Calculated properties

Within r2SCAN meta-GGA, Zr₃TiO₈ (space group I4̄2m) is found to have a NLO coefficient d_powder of 0.30 pm/V, a largest nonlinear optical coefficient d with fundamental and second harmonic polarised in the same direction of 0.41 pm/V and a Miller's delta of 0.004 pm/V.
Within r2SCAN meta-GGA, Pb₂NbO₂(SeO₃)₂Cl (space group P2₁) is found to have a NLO coefficient d_powder of 0.99 pm/V, a largest nonlinear optical coefficient d with fundamental and second harmonic polarised in the same direction of 1.58 pm/V and a Miller's delta of 0.029 pm/V.
Ru₂AsP₃ (space group Pm) was studied in r2SCAN meta-GGA, where its NLO coefficient d_powder equals 39.4 pm/V, its largest nonlinear optical coefficient d with fundamental and second harmonic polarised in the same direction equals 72.6 pm/V and its Miller's delta equals 0.008 pm/V.
Within r2SCAN meta-GGA, PZT 20/80 (space group Cmm2) is found to have a NLO coefficient d_powder of 15.6 pm/V, a largest nonlinear optical coefficient d with fundamental and second harmonic polarised in the same direction of 18.5 pm/V and a Miller's delta of 0.131 pm/V.
Bi₂ZnPdO₆ (space group R3) was studied in r2SCAN meta-GGA, where its NLO coefficient d_powder equals 33.0 pm/V, its largest nonlinear optical coefficient d with fundamental and second harmonic polarised in the same direction equals 43.9 pm/V and its Miller's delta equals 0.080 pm/V.
Within r2SCAN meta-GGA, ZnGa₂SeS₃ (space group P1) is found to have a NLO coefficient d_powder of 16.9 pm/V, a largest nonlinear optical coefficient d with fundamental and second harmonic polarised in the same direction of 24.9 pm/V and a Miller's delta of 0.153 pm/V.
cubic Na3SbSe4 (space group I-43m) was studied in r2SCAN meta-GGA, where its NLO coefficient d_powder equals 28.0 pm/V, its largest nonlinear optical coefficient d with fundamental and second harmonic polarised in the same direction equals 38.3 pm/V, its index of refraction (n) equals 2.334 and its Miller's delta equals 0.318 pm/V.
Mg5Te4Se (space group P3m1) was studied in r2SCAN meta-GGA, where its NLO coefficient d_powder equals 4.19 pm/V, its largest nonlinear optical coefficient d with fundamental and second harmonic polarised in the same direction equals 7.11 pm/V and its Miller's delta equals 0.073 pm/V.
Within r2SCAN meta-GGA, KHg₂(SO₃)Cl₃ (space group Cmc2₁) is found to have a NLO coefficient d_powder of 1.72 pm/V, a largest nonlinear optical coefficient d with fundamental and second harmonic polarised in the same direction of 3.51 pm/V and a Miller's delta of 0.145 pm/V.
MgIn2Te4 (space group I-4) was studied in r2SCAN meta-GGA, where its NLO coefficient d_powder equals 59.6 pm/V, its largest nonlinear optical coefficient d with fundamental and second harmonic polarised in the same direction equals 81.5 pm/V and its Miller's delta equals 0.214 pm/V.
Within r2SCAN meta-GGA, holmium hydride oxide (space group F4̄3m) is found to have a NLO coefficient d_powder of 3.65 pm/V, a largest nonlinear optical coefficient d with fundamental and second harmonic polarised in the same direction of 4.98 pm/V, an index of refraction (n) of 2.104 and a Miller's delta of 0.091 pm/V.
Within r2SCAN meta-GGA, Ba2LaAlS5 (space group Cmc21) is found to have a NLO coefficient d_powder of 3.15 pm/V, a largest nonlinear optical coefficient d with fundamental and second harmonic polarised in the same direction of 5.30 pm/V and a Miller's delta of 0.054 pm/V.
AgHgPS₄ (space group Pc) was studied in r2SCAN meta-GGA, where its NLO coefficient d_powder equals 34.9 pm/V, its largest nonlinear optical coefficient d with fundamental and second harmonic polarised in the same direction equals 54.7 pm/V and its Miller's delta equals 0.198 pm/V.
zinc-blende BeS (space group F-43m) was studied in r2SCAN meta-GGA, where its NLO coefficient d_powder equals 2.26 pm/V, its largest nonlinear optical coefficient d with fundamental and second harmonic polarised in the same direction equals 3.09 pm/V, its index of refraction (n) equals 2.222 and its Miller's delta equals 0.037 pm/V.
Mg₂ScSbO₆ (space group R3) was studied in r2SCAN meta-GGA, where its NLO coefficient d_powder equals 2.28 pm/V, its largest nonlinear optical coefficient d with fundamental and second harmonic polarised in the same direction equals 4.22 pm/V and its Miller's delta equals 0.119 pm/V.
AgCdAlTe₃ (space group Cm) was studied in r2SCAN meta-GGA, where its NLO coefficient d_powder equals 49.7 pm/V, its largest nonlinear optical coefficient d with fundamental and second harmonic polarised in the same direction equals 89.7 pm/V and its Miller's delta equals 0.165 pm/V.